Simulation summary

At the GGA-PBEsol level, a neutral Zn vacancy in La5Zn2Te [I4/mcm] (32-atom cell, from the pure elements) shows a formation enthalpy of 1.1 eV.
According to PET-OMAD-S (machine-learned potential), neutral Pt(Ge) in YPt2Ge [P63/mmc, no. 194] (32-atom cell, from the pure elements) has a formation enthalpy of 0.8 eV.
At the HSE06 hybrid DFT level, neutral Au(i) in Zr4Au3In [P4/mmm, no. 123] (32-atom cell, from the pure elements) (remark: doubtful: it includes the strain energy of another functional's geometry) shows a formation enthalpy of 1.5 eV.
According to r2SCAN meta-GGA, neutral V(Sc) (5-fold site) in Sc5Fe2Cu [Fmmm, no. 69] (32-atom cell, from the pure elements) (remark: doubtful: the cells may be in different spin or electronic states, so their differences needn't come from the stated change) has a formation enthalpy of -0.6 eV.
According to rev-vdW-DF2, neutral Sn(Ge) (site 4 of 5) in Sn2Ge5Se2Te5 [Cm, no. 8] (42-atom cell, from the pure elements) (remark: doubtful: it includes the strain energy of another functional's geometry) has a formation enthalpy of -0.3 eV.
According to r2SCAN meta-GGA, neutral V(Y) in YGaSe2 [R-3m, no. 166] (28-atom cell, from the pure elements) has a formation enthalpy of 6.4 eV.
At the r²SCAN+rVV10 level, neutral O(i) in Ca2MgZnBi4 [I-4m2, no. 119] (32-atom cell, from the pure elements) shows a formation enthalpy of -3.0 eV.
At the r2SCAN meta-GGA level, a neutral Ru vacancy (site 4 of 4) in Ru6CoCuAl8 [P4/mmm] (32-atom cell, from the pure elements) shows a formation enthalpy of 1.3 eV.
According to GGA-PBEsol, neutral V(Sb) in Nb2CSb [R-3m, no. 166] (28-atom cell, from the pure elements) has a formation enthalpy of 2.1 eV.
According to r2SCAN meta-GGA, neutral V(O) in InPO4 [I41/amd, no. 141] (36-atom cell, from the pure elements) has a formation enthalpy of 4.7 eV.
According to rVV10, neutral V(W) (site 2 of 2) in NbW3S6Se2 [P-6m2, no. 187] (36-atom cell, from the pure elements) has a formation enthalpy of 4.8 eV.
According to MACE-MPA-0 (machine-learned potential), a neutral O vacancy (next to 3 Si) in GeSiO4 [Pmmm] (48-atom cell, from the pure elements) has a formation enthalpy of 5.1 eV.